Computed values

r2SCAN with spin–orbit coupling gives BaTe (Pm-3m) (remark: The undoped crystal's own electrons and holes change the coefficient by 10 μV/K or more up to 10¹⁸ per cm³ at 900 K, and the second set's often at heavier doping and lower temperature too. Those values hang on the gap, and on giving electrons and holes the same relaxation time. r2SCAN usually makes a gap too narrow. HSE06 gives these bands a gap of 1.42 eV) a Seebeck coefficient at zero doping and T = 600 K of 56 uV/K and a Seebeck coefficient at zero doping and T = 900 K of 20 uV/K.

r2SCAN predicts that the chromium vanadium sulfide Cr$_{2}$VS$_{4}$ (C2/m, no. 12) (calculated at 300 K) has a percentage ratio of third-order to harmonic forces under classical thermal sampling of 16, a four-phonon share of heat-carrying phonon scattering in per cent of 4 and a percent of lattice heat conduction due to interband phonon tunneling of 1.

r2SCAN with spin–orbit coupling predicts that electrons in germanium(II) fluoride (GeF$_{2}$) (P2$_{1}$2$_{1}$2$_{1}$, no. 19) has a maximum power factor divided by relaxation time at 300 K of 9.9 ×10¹⁰ W/(m K² s), a maximum power factor divided by relaxation time at 600 K of 33 ×10¹⁰ W/(m K² s) and a maximum power factor divided by relaxation time at 900 K of 54 ×10¹⁰ W/(m K² s).

r2SCAN predicts that AgGaAl4S8 (P-42m) has a highest linear electro-optical (Pockels) coefficient of 1.52 pm/V, a maximum electro-optic figure of merit n³r of 16.3 pm/V and a max. EO figure of merit n³r/ε$_{r}$ (ε$_{r}$ parallel to the field) of 2.20 pm/V.

HSE06 with spin–orbit coupling gives electrons in CuAg$_{2}$AsS$_{4}$ (I$\bar{4}$, no. 82) a maximum power factor divided by relaxation time at 300 K of 5.5 ×10¹⁰ W/(m K² s), a maximum power factor divided by relaxation time at 600 K of 16 ×10¹⁰ W/(m K² s) and a maximum power factor divided by relaxation time at 900 K of 27 ×10¹⁰ W/(m K² s).

r2SCAN with spin–orbit coupling predicts that electrons in SrNa$_{2}$P$_{4}$O$_{12}$ (P4/nbm, no. 125) has a Seebeck coefficient at 600 K and a carrier concentration of 1e+18 cm⁻³ of -496 uV/K, a Seebeck coefficient at 600 K and a carrier concentration of 1e+19 cm⁻³ of -301 uV/K and a Seebeck coefficient at 600 K and a carrier concentration of 1e+20 cm⁻³ of -127 uV/K.

r2SCAN+rVV10 gives the copper gallium telluride CuGa$_{5}$Te$_{8}$ (P$\bar{4}$2m, no. 111) (calculated at 600 K) a phonon frequency below which 50% of the heat is carried for a grain size of 100 nm of 38 1/cm and a phonon frequency below which 90% of the heat is carried for a grain size of 100 nm of 72 1/cm.

r2SCAN with spin–orbit coupling gives holes in TbBa$_{2}$SbO$_{6}$ (Fm$\bar{3}$m, no. 225) a Seebeck coefficient at 900 K and a carrier concentration of 1e+18 cm⁻³ of 849 uV/K, a Seebeck coefficient at 900 K and a carrier concentration of 1e+19 cm⁻³ of 651 uV/K, a Seebeck coefficient at 900 K and a carrier concentration of 1e+20 cm⁻³ of 452 uV/K and a Seebeck coefficient at 900 K and a carrier concentration of 1e+21 cm⁻³ of 254 uV/K.